Computed values

According to r2SCAN on r2SCAN+rVV10 geometries, a C atom (in C4H8O; bonded to 2 H and 2 C; one of 2 alike) of reacted butanal (inserted into a surface Si-N bond) on amorphous Si₃N₄ slab terminated by NH₂ (4.3 nm⁻²) and NH (4.3 nm⁻²) (adsorbed at an areal density of 0.86/nm²) (remark: one small patch, and a learned potential made the glass; the surface is metastable, as it has a lower form; other products may be lower) has an atoms-in-molecules (AIM) charge on C in the ground state of 0.09 e, a Bader charge of C with the core hole (hole charge included) of -1.08 e, an extra electrons in the adsorbate's Bader volumes with the core hole relative to the ground state (overestimate of charge transfer) of 0.21 and a range (max − min) of C 1s shifts over like atoms in the initial-state approximation of 0.08 eV.